First-principles data

## Ta3Sb [Pm-3n]
r²SCAN results
density: 15.05 g/cm3
DOS at the Fermi level: 0.30 per eV per atom

## Ru2MoB5 [P-6m2]
time-dependent LDA results
energy loss at the strongest EEL peak by time-dependent density functional theory: 26.7 eV

## AuKSe [Cmcm]
HSE06, of the electrons alone, at long wavelengths results
birefringence Δn: 0.496
index of refraction: 2.060

## Sn4InLi2 [P4/mbm]
r²SCAN results
phonon-limited resistivity along the most conductive direction at room temperature: 16.48 μΩ·cm
ratio of the largest to the smallest principal resistivity: 1.12
phonon-limited resistivity at 77 K from the Ziman formula (r2SCAN): 3.73 μΩ·cm
r2SCAN phonon-limited TCR at room temperature: 0.345 % per K
electron transport lifetime τ_tr at room temperature (Drude model, r2SCAN): 5.1 fs
r2SCAN plasma frequency: 7.38 eV